Simulation summary

According to r2SCAN+rVV10, Sr-Ti co-doped wurtzite AlN with 4.17% Sr and 4.17% Ti on the cation sites (single-domain, fully relaxed Al44Sr2Ti2N48 supercell, one special quasi-random structure) (remark: not checked against measurements) has a piezoelectric coefficient e33 of 1.63 C/m2, a piezoelectric coefficient e31 of -0.53 C/m2, a piezoelectric coefficient e15 of -0.34 C/m2 and a piezoelectric stress constant e31,f of a clamped thin film of -1.08 C/m2.
According to DFT-HSE06, polar orthorhombic (Pca21) ZrO2 with Sr on 6.25% of the cation sites and compensating vacancies on 3.12% of the O sites, with the dopants filling adjacent cation planes in turn, normal to the polar phase's c axis (stress-free, Zr30Sr2O62 cell, single domain, axis 1 the long one and 3 along the polarization as counted from fluorite) (remark: not checked against measurements; functionals disagree widely) has a piezoelectric coefficient e33 of -0.80 C/m2.
At the DFT-PBEsol level, polar orthorhombic (Pca21) HfO2 with Al on 6.25% of the cation sites and compensating vacancies on 1.56% of the O sites ((111) film at 0% biaxial strain, one quasi-random Hf30Al2O63 cell, single domain, axis 1 the long one and 3 along the polarization as counted from fluorite) (remark: not checked against measurements) shows a piezoelectric coefficient e33 of -1.52 C/m2, a piezoelectric coefficient e31 of -1.97 C/m2, a piezoelectric coefficient e32 of -1.62 C/m2, a piezoelectric coefficient e15 of -0.42 C/m2 and a piezoelectric coefficient e24 of 0.83 C/m2.
At the DFT-PBEsol level, wurtzite-structure AlN with 16.7% of its cation sites occupied by B ((0001)-oriented film at -1% biaxial strain, single Al40B8N48 special quasirandom structure, monodomain) (remark: not checked against measurements; functionals disagree widely) shows a piezoelectric coefficient e33 of 1.05 C/m2.
At the DFT-r2SCAN level, polar orthorhombic HfO2 (space group Pca2₁) ((101) film, -2% biaxial strain, single domain, axis 1 = long axis, axis 3 ∥ P (fluorite reference)) (remark: not checked against measurements) shows a piezoelectric coefficient e33 of -1.51 C/m2, a piezoelectric coefficient e31 of -1.67 C/m2, a piezoelectric coefficient e32 of -1.74 C/m2, a piezoelectric coefficient e15 of -0.28 C/m2 and a piezoelectric coefficient e24 of 0.63 C/m2.
According to DFT (LDA), Be-Hf co-doped wurtzite AlN with 8.33% Be and 8.33% Hf on the cation sites (single-domain, fully relaxed Al40Be4Hf4N48 supercell, one special quasi-random structure) (remark: not checked against measurements) has a piezoelectric coefficient e33 of 2.17 C/m2, a piezoelectric coefficient e31 of -0.73 C/m2, a piezoelectric coefficient e15 of -0.32 C/m2 and a piezoelectric stress constant e31,f of a clamped thin film of -1.65 C/m2.
According to DFT-PBEsol, wurtzite AlN with Yb on 16.7% of the cation sites (stress-free, one quasi-random Al40Yb8N48 cell, single domain) (remark: not checked against measurements) has a piezoelectric coefficient e33 of 1.94 C/m2, a piezoelectric coefficient e31 of -0.74 C/m2, a piezoelectric coefficient e15 of -0.35 C/m2 and a piezoelectric stress constant e31,f of a clamped thin film of -1.62 C/m2.
At the DFT-r2SCAN level, Zn-Ti co-doped wurtzite GaN with 8.33% Zn and 8.33% Ti on the cation sites ((0001)-oriented film at +2% biaxial strain, single Ga40Zn4Ti4N48 special quasirandom structure, monodomain) (remark: not checked against measurements) shows a piezoelectric coefficient e33 of 1.16 C/m2, a piezoelectric coefficient e31 of -0.17 C/m2, a piezoelectric coefficient e15 of -0.12 C/m2 and a piezoelectric stress constant e31,f of a clamped thin film of -0.52 C/m2.
At the r2SCAN+rVV10 level, polar orthorhombic (Pca21) ZrO2 with Sm on 18.8% of the cation sites and compensating vacancies on 4.69% of the O sites (stress-free, one quasi-random Zr26Sm6O61 cell, single domain, axis 1 the long one and 3 along the polarization as counted from fluorite) (remark: not checked against measurements; the polar phase is strongly distorted) shows a piezoelectric coefficient e33 of 0.07 C/m2, a piezoelectric coefficient e31 of 0.18 C/m2, a piezoelectric coefficient e32 of -0.50 C/m2, a piezoelectric coefficient e15 of 0.23 C/m2 and a piezoelectric coefficient e24 of 0.65 C/m2.
At the DFT (LDA) level, B4-type AlN with 25% of its cation sites occupied by Sc, columnar dopant ordering along the c axis (monodomain state, Al36Sc12N48 cell at its equilibrium lattice parameters) shows a piezoelectric coefficient e33 of 2.41 C/m2, a piezoelectric coefficient e31 of -0.77 C/m2, a piezoelectric coefficient e15 of -0.31 C/m2 and a piezoelectric stress constant e31,f of a clamped thin film of -2.10 C/m2.
According to DFT-PBEsol, Y-doped polar orthorhombic Hf0.5Zr0.5O2 (Pca2₁) with Y on 6.25% of cation sites and charge-compensating vacancies on 1.56% of O sites (film orientation (111), biaxial strain +3%, alloy model: one Hf15Zr15Y2O63 SQS, domain state: single, tensor axes: 1 = long axis, 3 = P direction from the fluorite reference) (remark: not checked against measurements) has a piezoelectric coefficient e33 of -2.00 C/m2, a piezoelectric coefficient e31 of -3.51 C/m2, a piezoelectric coefficient e32 of -2.79 C/m2, a piezoelectric coefficient e15 of -0.45 C/m2 and a piezoelectric coefficient e24 of 0.82 C/m2.
At the DFT-r2SCAN level, Ca-Ta co-doped wurtzite AlN with 4.17% Ca and 2.08% Ta on the cation sites (single-domain, fully relaxed Al45Ca2TaN48 supercell, one special quasi-random structure) (remark: not checked against measurements) shows a piezoelectric coefficient e33 of 1.55 C/m2, a piezoelectric coefficient e31 of -0.58 C/m2, a piezoelectric coefficient e15 of -0.31 C/m2 and a piezoelectric stress constant e31,f of a clamped thin film of -1.09 C/m2.
At the DFT-HSE06 level, Mg-Hf co-doped wurtzite Al0.67Sc0.33N with 2.08% Mg and 2.08% Hf on the cation sites (single-domain, fully relaxed Al30Sc16HfMgN48 supercell, one special quasi-random structure) (remark: not checked against measurements) shows a piezoelectric coefficient e33 of 2.62 C/m2, a piezoelectric coefficient e31 of -0.72 C/m2, a piezoelectric coefficient e15 of -0.22 C/m2 and a piezoelectric stress constant e31,f of a clamped thin film of -2.49 C/m2.
According to DFT-PBEsol, wurtzite-structure Ga0.75Sc0.25N with 2.08% of its cation sites occupied by In (single-domain, fully relaxed Ga35Sc12InN48 supercell, one special quasi-random structure) (remark: not checked against measurements) has a piezoelectric coefficient e33 of 1.47 C/m2, a piezoelectric coefficient e31 of -0.51 C/m2, a piezoelectric coefficient e15 of -0.27 C/m2 and a piezoelectric stress constant e31,f of a clamped thin film of -1.17 C/m2.
According to r2SCAN+rVV10, Mg-Ta co-doped wurtzite AlN with 8.33% Mg and 4.17% Ta on the cation sites (single-domain, fully relaxed Al42Mg4Ta2N48 supercell, one special quasi-random structure) (remark: not checked against measurements) has a piezoelectric coefficient e33 of 1.71 C/m2, a piezoelectric coefficient e31 of -0.60 C/m2, a piezoelectric coefficient e15 of -0.30 C/m2 and a piezoelectric stress constant e31,f of a clamped thin film of -1.19 C/m2.
According to DFT (LDA), wurtzite AlN with Ga on 16.7% of the cation sites (stress-free, one quasi-random Al40Ga8N48 cell, single domain) (remark: not checked against measurements) has a piezoelectric coefficient e33 of 1.45 C/m2, a piezoelectric coefficient e31 of -0.62 C/m2, a piezoelectric coefficient e15 of -0.37 C/m2 and a piezoelectric stress constant e31,f of a clamped thin film of -1.03 C/m2.
At the DFT-r2SCAN level, polar orthorhombic (Pca2_1) HfO2, Gd on 12.5% of cation sites, Si on 6.25% of cation sites, compensating O vacancies on 3.12% of O sites (cell and ions relaxed to zero stress, single Hf26Gd4Si2O62 SQS cell, single-domain state, 1 along the long axis, 3 along P measured from the fluorite phase) (remark: not checked against measurements; the polar phase is strongly distorted; functionals disagree widely) shows a piezoelectric coefficient e33 of -1.01 C/m2.
According to DFT-PBEsol, Zn-Hf co-doped wurtzite AlN with 4.17% Zn and 4.17% Hf on the cation sites (single-domain, fully relaxed Al44Zn2Hf2N48 supercell, one special quasi-random structure) (remark: not checked against measurements) has a piezoelectric coefficient e33 of 1.70 C/m2, a piezoelectric coefficient e31 of -0.65 C/m2, a piezoelectric coefficient e15 of -0.34 C/m2 and a piezoelectric stress constant e31,f of a clamped thin film of -1.24 C/m2.
At the DFT (LDA) level, polar Pca2₁ ZrO2 with cation-site fractions of 6.25% Ga and 6.25% Ta (cell and ions relaxed to zero stress, single Zr28Ga2Ta2O64 SQS cell, single-domain state, 1 along the long axis, 3 along P measured from the fluorite phase) (remark: not checked against measurements) shows a piezoelectric coefficient e33 of -1.91 C/m2, a piezoelectric coefficient e31 of -1.77 C/m2, a piezoelectric coefficient e32 of -1.96 C/m2, a piezoelectric coefficient e15 of -0.25 C/m2 and a piezoelectric coefficient e24 of 0.91 C/m2.
At the r2SCAN+rVV10 level, polar orthorhombic (Pca21) ZrO2 with La on 12.5% of the cation sites and F on 6.25% of the anion sites (stress-free, one quasi-random Zr28La4O60F4 cell, single domain, axis 1 the long one and 3 along the polarization as counted from fluorite) (remark: not checked against measurements) shows a piezoelectric coefficient e33 of -1.38 C/m2, a piezoelectric coefficient e31 of -1.55 C/m2, a piezoelectric coefficient e32 of -1.39 C/m2, a piezoelectric coefficient e15 of -0.21 C/m2 and a piezoelectric coefficient e24 of 0.61 C/m2.
At the r2SCAN+rVV10 level, wurtzite-structure AlN with 8.33% of its cation sites occupied by La ((0001)-oriented film at -2% biaxial strain, single Al44La4N48 special quasirandom structure, monodomain) (remark: not checked against measurements) shows a piezoelectric coefficient e33 of 1.16 C/m2, a piezoelectric coefficient e31 of -0.68 C/m2, a piezoelectric coefficient e15 of -0.59 C/m2 and a piezoelectric stress constant e31,f of a clamped thin film of -1.03 C/m2.
At the DFT-r2SCAN level, polar Pca2₁ HfO2 with cation-site fractions of 12.5% La and 6.25% W (cell and ions relaxed to zero stress, single Hf26La4W2O64 SQS cell, single-domain state, 1 along the long axis, 3 along P measured from the fluorite phase) (remark: not checked against measurements) shows a piezoelectric coefficient e33 of -1.87 C/m2, a piezoelectric coefficient e31 of -2.87 C/m2, a piezoelectric coefficient e32 of -1.38 C/m2, a piezoelectric coefficient e15 of -0.40 C/m2 and a piezoelectric coefficient e24 of 0.31 C/m2.
At the DFT-r2SCAN level, wurtzite AlN with Ca on 16.7% of the cation sites and Zr on 16.7% of the cation sites (stress-free, one quasi-random Al32Ca8Zr8N48 cell, single domain) (remark: not checked against measurements) shows a piezoelectric coefficient e33 of 1.67 C/m2, a piezoelectric coefficient e31 of -0.75 C/m2, a piezoelectric coefficient e15 of -0.32 C/m2 and a piezoelectric stress constant e31,f of a clamped thin film of -1.60 C/m2.
According to r2SCAN+rVV10, polar orthorhombic (Pca21) ZrO2 with Si on 6.25% of the cation sites (stress-free, one quasi-random Zr30Si2O64 cell, single domain, axis 1 the long one and 3 along the polarization as counted from fluorite) (remark: not checked against measurements) has a piezoelectric coefficient e33 of -1.63 C/m2, a piezoelectric coefficient e31 of -1.64 C/m2, a piezoelectric coefficient e32 of -1.65 C/m2, a piezoelectric coefficient e15 of -0.30 C/m2 and a piezoelectric coefficient e24 of 0.83 C/m2.
According to DFT-r2SCAN, wurtzite AlN with Li on 12.5% of the cation sites and Si on 25% of the cation sites (stress-free, one quasi-random Al30Si12Li6N48 cell, single domain) (remark: not checked against measurements) has a piezoelectric coefficient e33 of 1.41 C/m2, a piezoelectric coefficient e31 of -0.47 C/m2, a piezoelectric coefficient e15 of -0.24 C/m2 and a piezoelectric stress constant e31,f of a clamped thin film of -0.85 C/m2.
At the DFT (LDA) level, Mg-Ti co-doped wurtzite GaN with 12.5% Mg and 12.5% Ti on the cation sites (single-domain, fully relaxed Ga36Mg6Ti6N48 supercell, one special quasi-random structure) (remark: not checked against measurements) shows a piezoelectric coefficient e33 of 1.18 C/m2, a piezoelectric coefficient e31 of -0.49 C/m2, a piezoelectric coefficient e15 of -0.26 C/m2 and a piezoelectric stress constant e31,f of a clamped thin film of -0.91 C/m2.
At the DFT-r2SCAN level, wurtzite Al0.75Sc0.25N with Hf on 6.25% of the cation sites and compensating vacancies on 2.08% of the cation sites (stress-free, one quasi-random Al32Sc12Hf3N48 cell, single domain) (remark: not checked against measurements) shows a piezoelectric coefficient e33 of 2.66 C/m2, a piezoelectric coefficient e31 of -0.65 C/m2, a piezoelectric coefficient e15 of -0.20 C/m2 and a piezoelectric stress constant e31,f of a clamped thin film of -2.16 C/m2.
According to DFT (LDA), wurtzite AlN with Lu on 33.3% of the cation sites ((0001) film at +1% biaxial strain, one quasi-random Al32Lu16N48 cell, single domain) (remark: not checked against measurements) has a piezoelectric coefficient e33 of 2.66 C/m2, a piezoelectric coefficient e31 of -0.77 C/m2, a piezoelectric coefficient e15 of -0.25 C/m2 and a piezoelectric stress constant e31,f of a clamped thin film of -2.52 C/m2.
At the DFT-r2SCAN level, Bi-doped polar orthorhombic ZrO2 (Pca2₁) with Bi on 18.8% of cation sites and charge-compensating vacancies on 4.69% of O sites (cell and ions relaxed to zero stress, single Zr26Bi6O61 SQS cell, single-domain state, 1 along the long axis, 3 along P measured from the fluorite phase) (remark: not checked against measurements; a more distorted form of the stress-free polar phase is lower) shows a piezoelectric coefficient e33 of -0.92 C/m2, a piezoelectric coefficient e31 of -1.99 C/m2, a piezoelectric coefficient e32 of -2.06 C/m2, a piezoelectric coefficient e15 of -0.39 C/m2 and a piezoelectric coefficient e24 of 0.38 C/m2.
At the DFT-r2SCAN level, Ca-doped polar orthorhombic Hf0.25Zr0.75O2 (Pca2₁) with Ca on 3.12% of cation sites and charge-compensating vacancies on 1.56% of O sites (cell and ions relaxed to zero stress, single Zr24Hf7CaO63 SQS cell, single-domain state, 1 along the long axis, 3 along P measured from the fluorite phase) (remark: not checked against measurements) shows a piezoelectric coefficient e33 of -1.27 C/m2, a piezoelectric coefficient e31 of -1.59 C/m2, a piezoelectric coefficient e32 of -1.73 C/m2, a piezoelectric coefficient e15 of -0.25 C/m2 and a piezoelectric coefficient e24 of 0.66 C/m2.
According to DFT-r2SCAN, Bi-doped polar orthorhombic HfO2 (Pca2₁) with Bi on 12.5% of cation sites and charge-compensating vacancies on 3.12% of O sites (cell and ions relaxed to zero stress, single Hf28Bi4O62 SQS cell, single-domain state, 1 along the long axis, 3 along P measured from the fluorite phase) (remark: not checked against measurements) has a piezoelectric coefficient e33 of -1.37 C/m2, a piezoelectric coefficient e31 of -2.17 C/m2, a piezoelectric coefficient e32 of -1.50 C/m2, a piezoelectric coefficient e15 of -0.48 C/m2 and a piezoelectric coefficient e24 of 0.54 C/m2.
According to DFT-r2SCAN, wurtzite-structure AlN with 8.33% of its cation sites occupied by In ((0001)-oriented film at +3% biaxial strain, single Al44In4N48 special quasirandom structure, monodomain) (remark: not checked against measurements) has a piezoelectric coefficient e33 of 1.98 C/m2, a piezoelectric coefficient e31 of -0.40 C/m2, a piezoelectric coefficient e15 of -0.13 C/m2 and a piezoelectric stress constant e31,f of a clamped thin film of -1.09 C/m2.